Q: What does HSE06 give for monoclinic Ti2VMoSe8 (Cm, no. 8)?
A: The density of states within about 0.4 eV of the Fermi energy is 0.183 states/eV per atom, the DOS spin polarization near EF is 20.45 % and the largest local spin magnetic moment μ_spin is 1.182 μ_B.

Q: What does SCAN give for cubic KMnCl3 (Pm-3m, no. 221)?
A: The net magnetic moment μ is 0.00 Bohr magnetons per atom.